HSE06 run on Ca3Mg2Au3 (space group P6_3/mcm), neutral gold on the magnesium site, 32 atoms per supercell, pure elements as reference (remark: doubtful: it includes the strain energy of another functional's geometry) finished: E_form = -0.2 eV
r²SCAN+D3(BJ)-ATM run on Nb5In (space group P4/mmm), neutral vacant niobium site (next to 14 Nb), supercell size: 24 atoms, chemical potential limit: In-rich finished: E_form = 4.2 eV